DFT results

bare Ru(0001), tetrakis(tert-butoxo)hafnium adsorbed on a full inhibitor layer of acetylacetone (enol) (bound by Hacac → C5H7O2* + ½ H2; 2.5 per nm²), 1.57 nm² cell, gas at 10 Pa; transition-state theory on r²SCAN+rVV10 (remark: not checked against measurements; with estimated vibrations); log10 θeq of the intact molecule at 250 °C, neglecting reactions -6.3
clean W(110), bis(acetylacetonato)dioxomolybdenum adsorbed, in-plane cell area 1.48 nm², pressure of the gas 10 Pa; transition-state theory on rev-vdW-DF2//r²SCAN+rVV10 (remark: this method missed its lab check on desorption; the adsorbed molecule has a nearly broken bond); log10 θeq of the intact molecule at 250 °C, neglecting reactions 0.0
non-crystalline HfO₂ with 6.7 surface OH groups per square nanometer, (cyclopentadienyl)tris(dimethylamido)hafnium adsorbed on a full inhibitor layer of butyltrihydroxysilane (bound by Si(nBu)(OH)3 + OH* → SiC4H11O3* + H2O; 4.2 per nm²), less one molecule per cell,, in-plane cell area 1.19 nm², pressure of the gas 10 Pa; transition-state theory on optB88-vdW//r²SCAN+rVV10 (remark: not checked against measurements; one patch of a glass that a learned potential made; the reference layer relaxed to a lower form; with estimated vibrations); log10 θeq of the intact molecule at 250 °C, neglecting reactions -5.1
clean Cu(111), HfCl4 adsorbed on a full inhibitor layer of 1-octanethiol (bound by OctSH → C8H17S* + ½ H2; 6.1 per nm²), in-plane cell area 1.48 nm², pressure of the gas 10 Pa; transition-state theory on rev-vdW-DF2//r²SCAN+rVV10 (remark: not checked against measurements; with estimated vibrations); log10 θeq of the intact molecule at 250 °C, neglecting reactions -10.7
native oxide of molybdenum, modeled as amorphous MoO₃ with 4.1 OH per nm², tetrakis(ethylmethylamido)hafnium adsorbed, in-plane cell area 1.46 nm², pressure of the gas 10 Pa; transition-state theory on r²SCAN+rVV10 (remark: not checked against measurements; an electron probably moves on adsorption; one patch of a glass that a learned potential made); log10 θeq of the intact molecule at 250 °C, neglecting reactions 0.0
non-crystalline Al₂O₃ with 7.2 surface OH groups per square nanometer, 1-octanethiol adsorbed, in-plane cell area 2.22 nm², pressure of the gas 10 Pa; transition-state theory on ωB97M-V//r²SCAN+rVV10 (remark: not checked against measurements; one patch of a glass that a learned potential made; the slab has a lower form); log10 θeq of the intact molecule at 250 °C, neglecting reactions -3.0
non-crystalline Ta₂O₅ with 4.7 surface OH groups per square nanometer, tricarbonyl(trimethylenemethane)ruthenium adsorbed on a full inhibitor layer of bis(dimethylamino)dimethylsilane (bound by SiMe2(NMe2)2 + H* → SiC4H12N* + C2H7N; 3.1 per nm²), in-plane cell area 1.27 nm², pressure of the gas 10 Pa; transition-state theory on optB88-vdW//r²SCAN+rVV10 (remark: not checked against measurements; one patch of a glass that a learned potential made; the slab has a lower form; with estimated vibrations); log10 θeq of the intact molecule at 250 °C, neglecting reactions -8.9
hydroxylated monoclinic ZrO2(-111), with 4.5 bridging OH per nm², MoO2Cl2 adsorbed on a full inhibitor layer of acetylacetone (enol) (bound by Hacac + OH* → C5H7O2* + H2O; 3.0 per nm²), 1.33 nm² cell, gas at 10 Pa; transition-state theory on r²SCAN+rVV10 (remark: not checked against measurements; with estimated vibrations); log10 θeq of the intact molecule at 400 °C, neglecting reactions -8.0
bare Mo(110), MoOCl4 adsorbed on a full inhibitor layer of acetylacetone (enol) (bound by Hacac → C5H7O2* + ½ H2; 3.3 per nm²), less one molecule per cell,, 1.54 nm² cell, gas at 10 Pa; transition-state theory on optB88-vdW//r²SCAN+rVV10 (remark: not checked against measurements; with estimated vibrations); log10 θeq of the intact molecule at 400 °C, neglecting reactions 0.0
clean Pt(111), MoO2Cl2 adsorbed on a full inhibitor layer of ethanol (bound by EtOH → C2H5O* + ½ H2; 4.2 per nm²), in-plane cell area 1.67 nm², pressure of the gas 10 Pa; transition-state theory on r²SCAN+rVV10 (remark: not checked against measurements; the reference layer relaxed to a lower form; with estimated vibrations); log10 θeq of the intact molecule at 400 °C, neglecting reactions -8.2
Si₀.₅Ge₀.₅(100)-2×1 surface with one hydrogen atom bonded to each end of every dimer, methylsilane adsorbed, in-plane cell area 1.22 nm², pressure of the gas 10 Pa; transition-state theory on r²SCAN+rVV10 (remark: not checked against measurements; one random arrangement of the alloy); log10 θeq of the intact molecule at 250 °C, neglecting reactions -9.0
amorphous Si₃N₄, surface groups: 4.3 NH₂/nm² + 4.3 NH/nm², benzaldehyde adsorbed, in-plane cell area 1.16 nm², pressure of the gas 10 Pa; transition-state theory on rev-vdW-DF2//r²SCAN+rVV10 (remark: not checked against measurements; one patch of a glass that a learned potential made; the slab has a lower form); log10 θeq of the intact molecule at 250 °C, neglecting reactions -7.0
clean C54-TiSi₂(001) surface, MoCl5 adsorbed on a full inhibitor layer of (dimethylamino)trimethylsilane (bound by SiMe3(NMe2) → SiC3H9* + C2H6N*; 1.3 per nm²), in-plane cell area 1.57 nm², pressure of the gas 10 Pa; transition-state theory on optB88-vdW//r²SCAN+rVV10 (remark: not checked against measurements; the slab has a lower form; with estimated vibrations); log10 θeq of the intact molecule at 400 °C, neglecting reactions 0.0
clean Co(0001), MoCl5 adsorbed on a full inhibitor layer of acetylacetone (enol) (bound by Hacac → C5H7O2* + ½ H2; 2.7 per nm²), less one molecule per cell,, in-plane cell area 1.47 nm², pressure of the gas 10 Pa; transition-state theory on optB88-vdW//r²SCAN+rVV10 (remark: not checked against measurements; the inhibitors move aside, over an unknown barrier; with estimated vibrations); log10 θeq of the intact molecule at 400 °C, neglecting reactions 0.0
clean TiN(100) surface, (1-ethyl-1,4-cyclohexadiene)(ethylbenzene)ruthenium adsorbed on a full inhibitor layer of pyridine (bound by pyridine → C5H4N* + ½ H2; 4.5 per nm²), in-plane cell area 1.78 nm², pressure of the gas 10 Pa; transition-state theory on optB88-vdW//r²SCAN+rVV10 (remark: not checked against measurements; its electronic state is in doubt; with estimated vibrations); log10 θeq of the intact molecule at 250 °C, neglecting reactions -8.4
amorphous SiO2 with 4.1 OH per nm², MoO2Cl2 adsorbed on a full inhibitor layer of acetic acid (bound by AcOH + OH* → C2H3O2* + H2O; 3.4 per nm²), 1.45 nm² cell, gas at 10 Pa; transition-state theory on ωB97M-V//r²SCAN+rVV10 (remark: not checked against measurements; one patch of a glass that a learned potential made; the slab has a lower form; with estimated vibrations); log10 θeq of the intact molecule at 400 °C, neglecting reactions -7.7
amorphous Si₂N₂O functionalized with NH₂ at 1.7/nm², OH at 3.4/nm² and NH at 3.4/nm², HfCl4 adsorbed on a full inhibitor layer of (dimethylamino)trimethylsilane (bound by SiMe3(NMe2) + H* → SiC3H9* + C2H7N; 2.5 per nm²), less one molecule per cell,, in-plane cell area 1.18 nm², pressure of the gas 10 Pa; transition-state theory on r²SCAN+rVV10 (remark: not checked against measurements; one patch of a glass that a learned potential made; the slab has a lower form; with estimated vibrations); log10 θeq of the intact molecule at 250 °C, neglecting reactions -3.9
Si(100)-(2×1):H with one H per dimer atom, (1,3-cyclohexadiene)(p-cymene)ruthenium adsorbed, in-plane cell area 1.18 nm², pressure of the gas 10 Pa; transition-state theory on optB88-vdW//r²SCAN+rVV10 (remark: not checked against measurements; crowded by its periodic images); log10 θeq of the intact molecule at 250 °C, neglecting reactions -5.3